DFT results

freestanding Hf$_{0.5}$Zr$_{0.5}$O$_{2}$ membrane with (101) faces and 6 cation layers, derived from the tetragonal P42/nmc polymorph, indexed on a 3.6 × 3.6 × 5.2 Å cell, Hf and Zr in alternate planes, with 2 H2O taken up on each face, doped with 1 Ge for Hf per 45 Å² cell, dopants in the outermost cation layer at the face with the higher vacuum level before doping by r2SCAN+rVV10 (remark: not checked against measurements) -> Ge dopant formation energy with rutile GeO$_{2}$ as source and monoclinic HfO$_{2}$ as sink -0.031 eV per Ge
freestanding ZrO$_{2}$ membrane with (101) faces and 6 cation layers, derived from the tetragonal P42/nmc polymorph, indexed on a 3.6 × 3.6 × 5.2 Å cell, with 2 H2O taken up on each face, doped with 1 Ge for Zr per 45 Å² cell, dopants in the outermost cation layer by r2SCAN+rVV10 (remark: not checked against measurements) -> Ge dopant formation energy with rutile GeO$_{2}$ as source and monoclinic ZrO$_{2}$ as sink -0.069 eV per Ge